DFT results

compound & space group & case & method & remark & migration barrier for interstitial Cu along the easiest path [eV] \\
\hline
ordered Hf$_{0.25}$Zr$_{0.75}$O$_{2}$ & P-1 & - & r2SCAN (on a learned potential's structures, which DFT didn't relax again where its forces were small, with any size correction from that potential's own relaxations) & - & 1.734 \\
Sr$_{2}$TaN$_{3}$ & C2/c & ion: Cu, by: interstitial, directions: 1 & r2SCAN (on a learned potential's structures, which DFT didn't relax again where its forces were small, with any size correction from that potential's own relaxations) & here with no correction for the supercell's size & 1.37 \\
praseodymium arsenate & I4$_{1}$/a & ion: Cu, by: interstitial, directions: 1 & r2SCAN (on a learned potential's structures, which DFT didn't relax again where its forces were small, with any size correction from that potential's own relaxations) & - & 1.188 \\
SrAl2O4 & P21 & - & r2SCAN (on a learned potential's structures, which DFT didn't relax again where its forces were small, with any size correction from that potential's own relaxations) & - & 1.433 \\
MgNiGa$_{2}$Cr$_{2}$O$_{8}$ & C2 & ion: Cu, by: interstitial, directions: 1 & r2SCAN+U (on a learned potential's structures, which DFT didn't relax again where its forces were small, with any size correction from that potential's own relaxations) & here with no correction for the supercell's size & 0.588 \\
Ca5VO6 & C2/m & - & r2SCAN+U (on a learned potential's structures, which DFT didn't relax again where its forces were small, with any size correction from that potential's own relaxations) & - & 0.683 \\
praseodymium stannate & Fd-3m & ion: Cu, by: interstitial, directions: 1 & r2SCAN (on a learned potential's structures, which DFT didn't relax again where its forces were small, with any size correction from that potential's own relaxations) & - & 1.671 \\
InV3O9 & C2/c & ion: Cu, by: interstitial, directions: 1 & r2SCAN (on a learned potential's structures, which DFT didn't relax again where its forces were small, with any size correction from that potential's own relaxations) & - & 0.425 \\